DFT results

We ran r²SCAN+rVV10 on an O atom (in CO; bonded to C) of the adsorbed product of the step Mo(CO)6 → Mo(CO)5* + CO* on bare Cu(111) (coverage 1.14 per nm²) (remark: the product may have lower forms) and found that its O-C bond distance is 1.17 Å and its z coordinate relative to the highest non-hydrogen atom of the slab without adsorbate is 2.6 Å. We ran ωB97M-V/SMD//B3LYP-D4 on the aqueous cleavage of the Si-Si bond of Si(OH)-Si across the dimer of a nine-atom cage cut from Si(100) and capped with H (a cluster model of silicon) by HF2⁻ (3 further explicit waters, etchant at 1 mol/L, associative path) (remark: this method missed its lab check) and found that its relative free energy of the product complex (PC) at 25 °C, with the sum of the isolated reactants set to zero is -78.6 kJ/mol. When amorphous In-Sc oxide (In:Sc = 5:1) is calculated with DFT-HSE06 (remark: a learned potential made the glass; not checked against measurements), the VBM projected onto In, as a share of the total is 5 %, the VBM projected onto Sc, as a share of the total is 1 % and the VBM projected onto O, as a share of the total is 94 %. We ran DFT-r2SCAN on an O atom (bonded to 4 In; 3.05 Å from the defect) at an O vacancy holding one H (charge -1; as H on metal; the missing O was bonded to 3 In; nearest metals In at 1.8 Å, In at 1.9 Å, In at 2.1 Å, Ga at 3.5 Å and In at 3.7 Å) in amorphous InGaZnO_x (In/Ga/Zn molar ratio 3/1/1) (remark: such values missed their lab check; a learned potential made the glass; it may ionize in a larger cell; metals trap two of the electrons, and in HSE06 such forms are almost never as stable as charge +1) and found that its oxygen-17 quadrupolar coupling C_Q is 1.45 MHz and its EFG asymmetry parameter η is 0.29. When breakdown of CHCHC* into CHC* and CH* on an Rh(111) surface carrying a preadsorbed I layer of 4.0 atoms per nm² (slab cell with a surface area of 1.01 nm²) is calculated with rev-vdW-DF2, the length of the breaking C-C bond at the TS is 2.04 Å, the magnitude of the TS imaginary frequency with the slab atoms held fixed is 430 cm⁻¹, the net Bader charge of the adsorbate at the transition state is -0.59 e and the ZPE difference between transition state and initial state is -0.11 eV. When the attack of OH⁻ in water that breaks the Si-Si bond (SiH2-SiH2) of cyclic SiH2(SiH2)5 (an a-Si cluster model) (associative pathway, 3 additional explicit waters, etchant concentration 1 mol/L) is calculated with PBE0-D3(BJ)/SMD//B3LYP-D4 (remark: this method missed its lab check), the relative free energy of the product complex (PC) at 25 °C, with the sum of the isolated reactants set to zero is -37.7 kJ/mol. When lithium tantalate (LiTaO3) in R3c (LiNbO3 structure, under uniaxial compressive stress along [0001]) is calculated with RPBE (remark: past the first instability in r2SCAN), the true stress in compression at 26% strain is 56.9 GPa, the true stress in compression at 28% strain is 60.7 GPa and the true stress in compression at 30% strain is 64.7 GPa. We ran ωB97M-V//ωB97X-D3(BJ) on gaseous WH5 (name: tungsten pentahydride) (remark: not checked against measurements) and found that its vertical ionization potential is 8.73 eV, its adiabatic ionization energy (rearranged cation) is 8.51 eV, its electron affinity (vertical) is 0.96 eV, its adiabatic electron affinity (EA_a) is 1.49 eV and its VDE of the anion is 2.67 eV. When RP Sr5Ti4O13 ((001) film at 0% biaxial strain, space group Ccce, the ideal Ruddlesden-Popper cell's axes a ≤ b) is calculated with PBEsol on r²SCAN+rVV10 geometries (remark: not checked against measurements), the average a-axis dynamical effective charge of strontium is 2.48 e, the ⟨Z*_bb⟩ of Sr is 2.48 e, the mean Z*_cc(Sr) is 2.65 e, the average a-axis dynamical effective charge of titanium is 7.18 e, the ⟨Z*_bb⟩ of Ti is 7.18 e and the mean Z*_cc(Ti) is 6.41 e. When the reaction cyclo[C(CH2CH3)(SiI3)CHCHCHCH]* → cyclo[C(CH2CH3)(SiI2)CHCHCHCH]* + I* on Si-terminated CoSi2(111) is calculated with optB88-vdW//rev-vdW-DF2 (remark: not checked against measurements), the reaction energy relative to isolated adsorbed species, without coadsorbate interactions is -1.15 eV. We ran rev-vdW-DF2//r²SCAN+rVV10 on the reaction Hf(NMe2)4 → Hf(NMe2)3* + NMe2* (dissociative adsorption) on bare W(110) (1.13 nm² cell) (remark: not checked against measurements) and found that its adsorption energy prior to reaction, negative for binding is -3.41 eV, its E(product) − E(separated reactants) is -3.01 eV and its energy of reaction from isolated reactants to product, at the best site identified is -3.64 eV. We ran DFT-r2SCAN on aluminum nitride (AlN) in P63mc (hexagonal wurtzite, stretched by the same strain along both axes in (0001), thickness unconstrained) and found that its bond distance r_Al–N (bond with the largest elongation, ε_biaxial = 0%) is 1.887 Å, its bond distance r_Al–N (bond with the largest elongation, ε_biaxial = 0.8%) is 1.896 Å, its bond distance r_Al–N (bond with the largest elongation, ε_biaxial = 2%) is 1.911 Å, its bond distance r_Al–N (bond with the largest elongation, ε_biaxial = 4%) is 1.936 Å, its bond distance r_Al–N (bond with the largest elongation, ε_biaxial = 5%) is 1.947 Å and its bond distance r_Al–N (bond with the largest elongation, ε_biaxial = 6%) is 1.959 Å. We ran LAK on r²SCAN geometries on GaAs (F-43m) with Be on 1.56% of the Ga sites (3.4×10²⁰ cm⁻³) (periodic array of neutral dopants, at the undoped r2SCAN lattice, no spin-orbit coupling) (remark: the same calculation in HSE06 missed its lab check) and found that its upward shift of the absorption onset energy is 0.281 eV, its hole effective mass from the plasma frequency is 0.414 m₀ and its plasma energy E_p without background dielectric screening is 1.07 eV. When β-molybdenum monoboride in Cmcm is calculated with r²SCAN + spin-orbit coupling (remark: not checked against measurements), the squared Drude plasma frequency (ħω_p)² along a is 36.9 eV², the squared Drude plasma frequency (ħω_p)² along b is 45.0 eV² and the squared Drude plasma frequency (ħω_p)² along c is 57.9 eV². When the H interstitial (H_i) in β-silicon nitride (charge 0, spin 1/2, about C3h symmetry, nucleus: N with 3 Si at 1.74 Å, 2.8 Å from the atom with the most spin, mean of 6 alike) is calculated with PBEsol on HSE06 geometries (remark: this charge is never the stable one), the isotropic ¹⁴N hfcc is 0.05 MHz, the ¹⁴N dipolar HFCC A_dip (A∥ = A_iso + 2A_dip) is 0.65 MHz, the ¹⁴N quadrupole coupling constant e²qQ/h is -2.20 MHz and the Voronoi spin population of the atom is 0.010 electrons. We ran scalar-relativistic r²SCAN on an isolated pair of neutral S and Sc atoms (lowest electronic state found, classical scattering by the repulsive part of the potential, Sc striking S at rest, by laboratory energy) (remark: not checked against measurements) and found that its −(1/N)(dE/dx)_n at E = 240 eV is 382 eV Å², its −(1/N)(dE/dx)_n at E = 721 eV is 678 eV Å², its −(1/N)(dE/dx)_n at E = 2402 eV is 1020 eV Å² and its −(1/N)(dE/dx)_n at E = 7207 eV is 1340 eV Å². We ran HSE06-D3(BJ)//r²SCAN+rVV10 on the reaction HfCl4 → HfCl3* + Cl* at a full inhibitor layer of HCOOH (bound by HCOOH + OH* → CHO2* + H2O; 6.7 per nm²), less one molecule per cell, on a-HfO2 with a surface OH coverage of 6.7 per nm² (in-plane cell area 1.19 nm²) (remark: not checked against measurements; one patch of a glass that a learned potential made; other bonds change too) and found that its reaction energy to the adsorbed products, relative to the separated reactants is -1.86 eV. We ran DFT-r2SCAN on S substituting for Si at the Σ3 (111)[1-10] symmetric tilt boundary in fluorite NiSi2 (segregation site: most open Si, boundary area per solute atom = 0.88 nm²) (remark: not checked against measurements) and found that its solute binding energy relative to a substitutional site in bulk NiSi2, negative if bound is -1.68 eV. We ran PBE0-D3(BJ)//ωB97X-D3(BJ) on gaseous AsCl2 (name: arsenic dichloride) (remark: not checked against measurements; a ground state's spin is unsure) and found that its adiabatic electron affinity (EA_a) is 1.66 eV and its VDE of the anion is 1.81 eV. When the CH3CH2CHCH2 adsorbate on Ir(211) is calculated with RPBE//rev-vdW-DF2 (remark: the same calculation in rev-vdW-DF2 missed its lab check), the E_ads (negative if bound) is -1.02 eV and the formation energy relative to CH4(g) and H2(g) is 2.81 eV. We ran PBE0-D3(BJ) on r²SCAN+rVV10 geometries on the reaction Ge-S + HF → Ge-F + H-S of one molecule with one Ge-S bond in amorphous-phase GeS2 (site-averaged over 3 representative bonds) (remark: barely checked against measurements; a learned potential made the glass; probably about 0.2 eV too low, to judge by coupled cluster on molecules) and found that its saddle-point energy (isolated molecule + pristine glass taken as zero) is 1.17 eV and its transition-state energy above the molecule's lowest state beside the bond is 1.19 eV. We ran transition-state theory on RPBE//r²SCAN+rVV10 on the etch step CH2F2(g) → CH2F (on 1 Ge) + F (on 1 Ge) (CH2F2 breaking its C-F bond) on clean germanium (100) surface with buckled dimers in a p(2×2) arrangement (A_cell = 1.28 nm²) (remark: not checked against measurements) and found that its log₁₀[r(1 Torr, 25 °C)/s⁻¹] for reaction from the gas phase (r per free site) is -15.0, its log₁₀[r(1 Torr, 250 °C)/s⁻¹] for reaction from the gas phase (r per free site) is -7.6 and its log₁₀[r(1 Torr, 600 °C)/s⁻¹] for reaction from the gas phase (r per free site) is -3.5. When substitutional tin (Sn_Ga) with additional hydrogen near the a-Al2O3/a-InGa3Zn2O8 heterointerface (in the amorphous InGa3Zn2O8, 0.7 Å away from interface 1) is calculated with DFT-HSE06 (remark: one site in one model; an unsure charge correction; not checked against measurements), the E_bind of H (isolated-atom reference, positive = stable against loss of the atom), E_F at the amorphous InGa3Zn2O8 VBM is 5.81 eV and the energy required to remove the H atom to a free atom, with the Fermi level at midgap of amorphous InGa3Zn2O8 is 4.38 eV. When Ru on Mo's site in MoP in P-6m2 is calculated with PBEsol on r²SCAN geometries (remark: not checked against measurements), the defect formation energy of dissolved Ru, chemical potentials fixed by bulk Ru and bulk Mo is 0.94 eV.